LDA predicts that a film with its surfaces parallel to the (001) planes of ZrIr2Si (approximately 10 Å thick, indexed in the unit cell of the ordered structure) has an electron work function of 4.83 eV.
HSE06 gives Sc3Ru3BP2 in P-62m, #189 a density of electronic states g(E) within roughly 0.4 eV on either side of the Fermi level of 0.118 states/eV per atom.
r²SCAN predicts that a neutral vacant Ga site (Va_Ga) in Sc2AgGa in P4/mmm, #123 (32-atom cell, chemical potentials of the pure elements) has an E_f of 1.95 eV.
TM predicts that a (001) slab of CaCuP2 in Cmcm, #63 (d_slab = 12.8 Å) (remark: doubtful: the cells may differ in a second way, such as a distortion that only some of them made, so their differences needn't come from the stated change) has a density of electronic states g(E) within roughly 0.2 eV on either side of the Fermi level of 0.193 states/eV per atom.
GGA-PBEsol gives a (11-20) slab of Ti2Ir3Sn2 in R3m, #160 (d_slab = 4.4 Å) a γ_surf of 1.56 J m-2.
HISS gives a (11-20) slab of ordered CrTa0.5Nb0.5C2 in R-3m, #166 (d_slab = 4.6 Å) a density of electronic states g(E) within roughly 0.2 eV on either side of the Fermi level of 0.292 states/eV per atom, a DOS spin polarization near EF of 24.99 % and a maximum local spin moment of 2.667 Bohr magnetons.
HSE06 gives the (101) surface of CaTaGe in P4/nmm (14.3 Å film) a calculated Eg of 0.00 eV.
TM predicts that Sr-site W (W_Sr) in SrCa2YPt in P2/m, #10 (site fraction 1/6) (remark: doubtful: it includes the strain energy of another functional's geometry) has a ΔE_sub of 4.49 eV.
GGA-PBEsol predicts that the neutral O interstitial (O_i) in Ag5InF8 in I-4, #82 (28-atom host supercell) has a calculated energy gap between occupied and unoccupied states of 0.000 eV.
GGA-PBEsol predicts that the (001) surface of Ti5NbZn6 in Immm (11.9 Å film) has a density of electronic states g(E) within roughly 0.2 eV on either side of the Fermi level of 0.925 states/eV per atom, a DOS spin polarization near EF of -5.81 % and a maximum local spin moment of 0.756 Bohr magnetons.
TM gives a (0001) slab of CaSn2Bi2 in R-3m, #166 (d_slab = 8.9 Å) an IP of 3.92 eV.
r²SCAN gives Cr-site Cu (Cu_Cr) in MgCrPd6 in Pmmm, #47 (site fraction 1/4) a unit-cell parameter a of 3.905 Å, a unit-cell parameter b of 3.906 Å, a c-axis lattice parameter of 7.806 Å, a mean dopant-site bond length (CN = 12) of 2.737 Å and an atomic volume change ΔΩ/Ω0 of -0.481 %.